V2Sb (space group I4/mmm, no. 139)
functional: DFT (r2SCAN)
DOS near E_F (about ±0.2 eV): 0.936 states/eV per atom
mean Fermi velocity ⟨v_F⟩: 3.381 10⁵ m/s

NdZnIn3 (space group I4mm, no. 107)
functional: PBEsol+U
DOS near E_F (about ±0.2 eV): 0.891 states/eV per atom
near-E_F spin polarization: 71.11 %
maximum atom-resolved spin moment: 3.137 μB

Sr4PdAg3 (space group R-3m)
functional: r2SCAN+rVV10
DOS near E_F (about ±0.2 eV): 0.667 states/eV per atom

WAlO4 (space group Cmmm, no. 65), uniaxial ε_[010] = +1.5%, ε_⊥ = 0
functional: DFT-LDA
DOS near E_F (about ±0.2 eV): 0.227 states/eV per atom

Zr7Mo (space group P4/mmm, no. 123)
functional: DFT (PBEsol)
DOS near E_F (about ±0.2 eV): 1.530 states/eV per atom

Fe4Ni2GaGe (space group P-4m2, no. 115)
functional: DFT (r2SCAN)
DOS near E_F (about ±0.2 eV): 0.372 states/eV per atom
near-E_F spin polarization: -7.00 %
maximum atom-resolved spin moment: 2.905 μB

Ba2WTiO6 (space group Fm-3m)
functional: HISS
DOS near E_F (about ±0.2 eV): 0.248 states/eV per atom

CrNbZn4 (space group F-43m, no. 216)
functional: DFT (PBEsol)
DOS near E_F (about ±0.2 eV): 0.331 states/eV per atom
near-E_F spin polarization: -54.59 %
maximum atom-resolved spin moment: 2.093 μB

Pd5ZnSb (space group P4/mmm)
functional: hybrid DFT (HSE06)
remark: doubtful
DOS near E_F (about ±0.2 eV): 0.243 states/eV per atom

Ta2Ag (space group Fmmm), on the lattice of Ta2Zn
functional: DFT (r2SCAN)
DOS near E_F (about ±0.2 eV): 0.631 states/eV per atom
mean Fermi velocity ⟨v_F⟩: 5.010 10⁵ m/s
G_VRH: 67.94 GPa
E_VRH: 184.6 GPa
Poisson's ratio from the Hill-averaged bulk and shear moduli: 0.358
aggregate compressional wave velocity V_P: 4.463 km/s

Zr4PtCu (space group I422, no. 97), (100) in-plane biaxial strain of -2%
functional: hybrid DFT (HSE06)
DOS near E_F (about ±0.2 eV): 0.719 states/eV per atom

simple cubic silicon
functional: AM05
DOS near E_F (about ±0.2 eV): 0.416 states/eV per atom
mean Fermi velocity ⟨v_F⟩: 13.37 10⁵ m/s